1. (2×1) Si(100) with Cl on every dimer atom, one each, etch step (*Si)GeCl3 + Cl(g) → *Si• + GeCl4(g) (Cl• breaking the last Ge-Si back bond, from the Ge side; once the site has reacted with 2 Cl2; Ge in place of the reacting Si atom), 1.18 nm² cell: HSE06-D3(BJ)//r2SCAN+rVV10 (remark: this method missed its lab check on barriers; a lower path may exist; includes the strain of a crowded layer; semilocal DFT tends to lower or remove radicals' barriers) Ea from the adsorbed state 0.57 eV